First-principles data

## KMnO4 (potassium permanganate), slab cut parallel to the (001) plane, about 11 Å thick, with S for the outermost O
PBEsol+U results
computed E_g^dir: 0.824 eV

## MgHN (space group Ama2), (110) face, 5.3 Å film
HSE06 results
computed E_g^dir: 3.068 eV

## CoAlCl6 (space group C2), freestanding sheet, 1 layer
HISS results
computed E_g^dir: 4.410 eV

## CuHfNS (space group R-3m)
HSE12 results
computed E_g^dir: 3.207 eV

## Na5H4F (space group C2/m), (100) face, 9.7 Å film
HISS results
computed E_g^dir: 3.790 eV

## Pb2CdSSe2 (space group I4mm)
OFR2 results
remark: doubtful: the gap is so narrow that the bands may be crossed or inverted
computed E_g^dir: 0.997 eV

## ordered In0.5Ga1.5NSb (space group R3m), (11-20) face, 5.7 Å film
HSE06 results
computed E_g^dir: 0.846 eV

## BaH4O2Br2 (space group C2/c)
HSE06 results
computed E_g^dir: 5.671 eV